Computed values

crystal	symmetry	case	theory	remark	result
zinc-blende ZnSe	-	Br_Se	r²SCAN with HSE06 band edges	this method missed its lab check	max. stable charge state q 1 e; minimum stable charge q_min 0.00 e
ZnInGaO4	#160	Sr_Ga	DD-RSH-CAM	a lower state may be missing; the carriers may be the host's own; a charge may not be stable; a further charge may be stable; this method missed its lab check	max. stable charge state q 1 e
wurtzite BeO	#186	As_Be	DD-RSH-CAM	-	max. stable charge state q 3 e; minimum stable charge q_min -5 e
zinc-blende GaAs	#216	Cu_Ga	DD-RSH-CAM	a further charge may be stable; this method missed its lab check	max. stable charge state q 0.00 e; minimum stable charge q_min -2 e
3C-SiC	-	Ge_C	r²SCAN with HSE06 band edges	a further charge may be stable	max. stable charge state q 1 e; minimum stable charge q_min 0.00 e
Y3Al5O12 garnet	-	Ta_Y	DFT-HSE06	-	max. stable charge state q 2 e
zinc-blende CdS	F-43m	Sn on Cd's site	DFT-HSE06	a further charge may be stable	max. stable charge state q 2 e; minimum stable charge q_min 0.00 e
ZrO2	#29	Cu_Zr	r²SCAN with HSE06 band edges	the carriers may be the host's own; a charge may not be stable; this method missed its lab check	max. stable charge state q 4 e